With BLYP, we obtain for CaMgTe2 in R-3m (remark: doubtful: it includes the strain energy of another functional's geometry) an energy of formation of -1.30 eV/atom.

Calculations on HfTiSe2Te2 in P3m1 with HSE06+D3(BJ) yield an energy of formation of -1.14 eV/atom.

With PET-MAD-S 1.6 (machine-learned potential), we obtain for SrCa3Cu2 in P4mm an energy of formation of 0.01 eV/atom.

Calculations on Zr4N2SbS in P-6m2 with SevenNet-0 (machine-learned potential) yield an energy of formation of -1.37 eV/atom.

Calculations on Mg2Al2Se5 in P-3m1 with r²SCAN (remark: doubtful: it includes the strain energy of another functional's geometry) yield an energy of formation of -1.21 eV/atom.

With HSE, we obtain for Ti4RhPd in P4/mmm an energy of formation of -0.64 eV/atom.

With HSE, we obtain for TaTi3Mo4 in Pmmm an energy of formation of 0.00 eV/atom.

With r2SCAN+D3(BJ), we obtain for Zr2TiS3H3I3 in Cm an energy of formation of -1.20 eV/atom.

With SCAN+rVV10, we obtain for Ba3PtAu2P3 in R32 an energy of formation of -1.15 eV/atom.

Calculations on K3GeSe3 in C2/m with r2SCAN+D3(BJ) (remark: doubtful: it includes the strain energy of another functional's geometry) yield an energy of formation of -1.18 eV/atom.

Calculations on Zr3CuPd2Al3 in P-62m with optB88-vdW yield an energy of formation of -0.65 eV/atom.

Calculations on LiClF6 in R-3 with GGA-PBEsol yield an energy of formation of -1.18 eV/atom.

With PET-OMAD-S (machine-learned potential), we obtain for InGa3AsBi3 in R3m an energy of formation of 0.03 eV/atom.

With DFT-LDA, we obtain for Ca6InGaO2 in Fm-3m an energy of formation of -1.58 eV/atom.

With SCAN, we obtain for Sc2MoAl2Ga in C2/m (remark: doubtful: it includes the strain energy of another functional's geometry) an energy of formation of -0.50 eV/atom.

Calculations on ZrTiNi in P4/nmm with BLYP yield an energy of formation of -0.30 eV/atom.